DFT results

crystal  symmetry  case  functional  remark  E_surf [J m-2]
NiRh3Ru4 (11-20) surface  P-6m2, no. 187  5.4 Å film  r²SCAN+rVV10  doubtful: it includes the strain energy of another functional's geometry  3.4
RhTi7 (010) surface  Immm, no. 71  11.2 Å film  HSE06 hybrid DFT  doubtful: it includes the strain energy of another functional's geometry  2.1
Li2CaAg2P2  R-3m  (10-11) surface, 10.9 Å film  r2SCAN meta-GGA  -  1.0
ordered Ga0.5Al0.5N (010) surface  Cm, no. 8  7.9 Å film  rev-vdW-DF2  doubtful: it includes the strain energy of another functional's geometry  2.2
Fe8Zn  I4/mmm  (100) surface, 8.4 Å film  r2SCAN meta-GGA  -  2.5
RhAl8  I4/mmm  (001) surface, 7.9 Å film  r²SCAN+SOC  -  1.2
Bi2La3Te (100) surface  Immm, no. 71  9.2 Å film  PET-OMAD-S (machine-learned potential)  -  0.7
Zn2PdTa (110) surface  P4/mmm, no. 123  4.1 Å film  SevenNet-0 (machine-learned potential)  -  1.6
PtV2 (001) surface  Fmmm, no. 69  11.7 Å film  HSE06 hybrid DFT  doubtful: it includes the strain energy of another functional's geometry  3.5
SnVTi (001) surface  I4/mmm, no. 139  21.4 Å film  r2SCAN meta-GGA  -  0.9
Sn5AuP4 (100) surface  I4/mmm, no. 139  3.9 Å film  HSEsol  doubtful: it includes the strain energy of another functional's geometry  0.5
Sr2SiO4 (001) surface  Fddd, no. 70  16.1 Å film  SevenNet-l3i5 (machine-learned potential)  -  0.7